Computed values

Task: estimate the r²SCAN+U shifted to the HSE06 gap result for Nd3FeO6 (Cmc21) (remark: 4f levels left out).
Answer: onset of direct absorption at 1 per μm 4.80 eV, calculated onset above band gap 0.53 eV, onset of direct absorption at 10 per μm 4.96 eV, direct absorption at 589 nm 0.00 per μm and efficiency of an ideal solar cell 0.5 μm thick by direct absorption 0.0 %

Task: estimate the r2SCAN result for orthorhombic FrTaB2O6 (No. 31).
Answer: electron density of states mass 0.82 m_e, effective density of conduction states at 300 K 1.9e+19 per cm³, distance to the next conduction band 0.27 eV, hole mass 2.6 m_e, hole density of states mass 4.9 m_e and effective density of valence states at 300 K 2.7e+20 per cm³

Task: estimate the r2SCAN result for Hf2Co2PdAl5 (P4/mbm).
Answer: volume 15.1 Å³ per atom

Task: estimate the r2SCAN result for orthorhombic CaRhZn2Ga (No. 44).
Answer: bulk modulus 81 GPa

Task: estimate the r2SCAN result for Hf3Co6Ga2 (Im-3m).
Answer: energy of formation -0.32 eV per atom

Task: estimate the r²SCAN+U result for Mn23FeO32 (P-1).
Answer: volume 11.3 Å³ per atom

Task: estimate the HSE06 result for triclinic CaSc2MoO6 (No. 1).
Answer: sizes of the largest moments within atomic spheres (Mo) 1.08 μB

Q: What does r²SCAN+U give for trigonal PaNbMoO6 (No. 163)?
A: The field gradient Vzz (Nb) is 6.92 ×10²¹ V/m², the field gradient's asymmetry (Nb) is 0.44, the quadrupole coupling size (Nb) is 53.5 MHz, the highest NQR line (Nb) is 8.78 MHz, the field gradient Vzz (Mo) is -3.62 ×10²¹ V/m² and the field gradient's asymmetry (Mo) is 0.60.

Task: estimate the r²SCAN+U result for monoclinic NaLiPuCl5 (No. 15).
Answer: energy above hull 51 meV/atom and density 3.35 g/cm³

Q: What does r²SCAN+rVV10 give for orthorhombic BaCaSnSb2 (No. 36)?
A: The electron mass (along a) is 0.23 m_e, the electron mass (along b) is 0.63 m_e and the electron mass (along c) is 0.87 m_e.

Q: What does r²SCAN+rVV10 give for Tl3CuAu2Cl9 (P-3m1)?
A: The nearest neighbours (Cu–Cl) is 2.39 Å, the nearest neighbours (Au–Cl) is 2.50 Å and the nearest neighbours (Tl–Cl) is 3.42 Å.

Q: What does r2SCAN give for PbGeF6 (R-3)?
A: The electron mass (in the ab plane) is 0.74 m_e and the electron mass (along c) is 0.86 m_e.

Q: What does r2SCAN give for tetragonal ZrPd6Sb (No. 123)?
A: The mean Bader basin volume (Zr) is 12.4 Å³, the mean Bader basin volume (Pd) is 16.5 Å³ and the mean Bader basin volume (Sb) is 17.7 Å³.

Q: What does r2SCAN give for orthorhombic La3Ag9Al2 (No. 71)?
A: The field gradient Vzz (Al) is -1.70 ×10²¹ V/m², the field gradient's asymmetry (Al) is 0.63, the quadrupole coupling size (Al) is 6.02 MHz and the highest NQR line (Al) is 1.69 MHz.

Q: What does r2SCAN give for hexagonal HfZnIn (No. 187)?
A: The mean interband ε2 from 800 to 2500 nm is 26.

Task: estimate the r²SCAN+U result for rhombohedral Fe3CrSb2(PO4)6 (No. 146).
Answer: mean Bader basin volume (Fe) 7.6 Å³, mean Bader basin volume (Cr) 7.7 Å³, mean Bader basin volume (Sb) 20.1 Å³, mean Bader basin volume (P) 2.8 Å³ and mean Bader basin volume (O) 15.6 Å³

Task: estimate the r2SCAN result for trigonal Ag4Zn7Ga (No. 164).
Answer: width of hyperbolic range 0.00 eV and mean interband ε2 from 800 to 2500 nm 61

Q: What does r2SCAN give for monoclinic Sc3Ta2WC6 (No. 12)?
A: The volume is 11.5 Å³ per atom.

Task: estimate the r2SCAN result for La2FeRh3As4 (P-4m2).
Answer: net moment 0.00 μB per atom

Q: What does r²SCAN+rVV10 give for monoclinic NbPd2Te3 (No. 11)?
A: The mean Bader basin volume (Pd) is 18.6 Å³, the mean Bader basin volume (Nb) is 14.6 Å³ and the mean Bader basin volume (Te) is 31.9 Å³.

Q: What does r2SCAN give for monoclinic MoCoNi3 (No. 8)?
A: The energy of formation is 0.02 eV per atom.

Task: estimate the r2SCAN result for orthorhombic ScCoSi (No. 62).
Answer: volume 14.5 Å³ per atom

Q: What does r2SCAN give for tetragonal Y2CoAl8 (No. 123)?
A: The bulk modulus is 93 GPa.

Task: estimate the r2SCAN result for cubic Ba2LaAuO6 (No. 225).
Answer: nearest neighbours (Au–O) 1.99 Å, nearest neighbours (La–O) 2.31 Å and nearest neighbours (Ba–O) 3.05 Å

Q: What does r2SCAN give for rhombohedral RaSrS2 (No. 166)?
A: The r2SCAN gap without the coupling is 2.72 eV.

Task: estimate the r²SCAN+rVV10 result for monoclinic C10H18P2Sn (No. 15).
Answer: distance to the next valence band 0.14 eV

Task: estimate the r2SCAN result for orthorhombic ThCr2B6 (No. 71).
Answer: electrons per atom (filled shells, B 2p) 2.4 and band centre from the Fermi level (filled shells, B 2p) -4.98 eV

Task: estimate the r²SCAN+rVV10 result for orthorhombic TbFe(CN)6·4H2O (No. 63).
Answer: electron mass (along a) 2.3 m_e and electron mass (along b) 7.4 m_e

Q: What does r2SCAN give for trigonal CaPtRhO6 (No. 163)?
A: The volume is 12.8 Å³ per atom.

Task: estimate the r²SCAN+rVV10 result for monoclinic C5H4NBr3 (No. 12).
Answer: electrons per atom (filled shells, Br 4p) 5.2 and band centre from the valence band top (filled shells, Br 4p) -1.96 eV

Q: What does r2SCAN give for orthorhombic Y3ScP4 (No. 65)?
A: The elastic constant (C11) is 174 GPa, the elastic constant (C12) is 33.1 GPa, the elastic constant (C13) is 68.7 GPa, the elastic constant (C22) is 210 GPa, the elastic constant (C23) is 33.3 GPa and the elastic constant (C33) is 174 GPa.

Task: estimate the r2SCAN result for tetragonal Ca5MgAg4 (No. 123).
Answer: bulk modulus 36 GPa